{"compound": "C10H20Cl3NbO2", "space_group": "P-1", "method": "HSE06 hybrid DFT", "computed band gap [eV]": 3.38}